Simulation summary

bare Ir(111), surface Ir atom (bonded to 9 Ir, and to Cl of the adsorbate; level with the adsorbate-free surface's top heavy atom; one of 4 alike) beside reacted Si2Cl6 (split into Cl2Si (on Ir), Cl3Si (on Ir) and Cl (on Ir)), coverage 0.98 per nm² by r²SCAN ΔSCF on r²SCAN+rVV10 geometries (remark: its lab check passed, but had no case like this; other products may be lower) -> Ir 4f7/2 XPS peak position on a Fermi-referenced binding-energy scale calibrated with one measured line 60.50 eV, Ir 4f7/2 core-level shift with respect to the substrate line -0.31 eV, initial-state contribution to the Ir 4f7/2 core-level shift relative to the substrate peak -0.33 eV, screening component of the substrate-referenced iridium 4f7/2 binding-energy shift 0.02 eV